When the (101̄0) surface plane of MnFeTe₂ [P3̄m1, No. 164] (slab thickness = 10.6 Å) is calculated with PBEsol, the magnetization M is 1.26 μB per atom. We ran PBEsol on L12 Fe3Ni [Pm-3m] and found that its magnetization M is 1.55 μB per atom.